Calculated properties

3-layer stack of α-In2Se3-type Ga2Se3 (fourfold side down) in AbBcA BcCaB CaAbC stacking, stacking listed bottom to top, anions in uppercase / optB86b-vdW (remark: not checked against measurements; rough, as the gap is nearly or fully closed) / mean on-site electrostatic potential of layer 2 with respect to that of layer 1 (layers labeled from the bottom) -573.1 mV / mean on-site electrostatic potential of layer 3 with respect to that of layer 2 (layers labeled from the bottom) -519.3 mV
GaS 4-layer slab, AbbA/BccB/CbbC/AccA stacking, stacking listed bottom to top, anions in uppercase / DFT-LDA (remark: not checked against measurements) / mean on-site electrostatic potential of layer 2 with respect to that of layer 1 (layers labeled from the bottom) -17.4 mV / mean on-site electrostatic potential of layer 3 with respect to that of layer 2 (layers labeled from the bottom) 0.0 mV / mean on-site electrostatic potential of layer 4 with respect to that of layer 3 (layers labeled from the bottom) 17.4 mV